Simulation summary

Task: estimate the DFT (r2SCAN) result for monoclinic iron ruthenium telluride FeRuTe4 [P2/m, No. 10].
Answer: electron Frohlich coupling 0.320, electron polaron binding 10 meV, electron polaron mass 1.3 m_e, hole Frohlich coupling 0.183, hole polaron binding 5.8 meV and hole polaron mass 0.43 m_e

Q: What does DFT (r2SCAN) give for tetragonal praseodymium cobalt germanide PrCo2Ge2 [I4/mmm, No. 139]?
A: The rms displacement at 298 K (Pr, c) is 0.082 Å, the rms displacement at 298 K (Pr, perpendicular to c) is 0.069 Å, the rms displacement at 298 K (Co, c) is 0.077 Å, the rms displacement at 298 K (Co, perpendicular to c) is 0.073 Å, the rms displacement at 298 K (Ge, c) is 0.079 Å and the rms displacement at 298 K (Ge, perpendicular to c) is 0.070 Å.